Within PET-OMAD-S (machine-learned potential), the indium aluminum antimonide In₆AlSb₇ in R3m is found to have a formation energy per atom of -0.07 eV atom⁻¹.